1. CoPt<sub>2</sub>Cu [Pmmm, #47]: r2SCAN meta-GGA computed VBM–CBM gap 0.00 eV
2. orthorhombic ZnGeN<sub>2</sub>: HSE06@PBE computed minimum direct band gap 3.401 eV; vs measured: band gap 3.2 eV
3. ZrGeO4 [F222], N substituting for O (3-fold site), under +1.5% of biaxial strain in the (110) plane (on the ordered crystal's own axes), 1 in 20: r2SCAN meta-GGA computed largest energy gap near the Fermi level 2.985 eV, computed energy gap between occupied and unoccupied states 0.700 eV
4. MgNi<sub>4</sub>S<sub>6</sub> [R-3, #148], (0001) surface, slab thickness = 16.0 Å: DFT-LDA work function φ 5.16 eV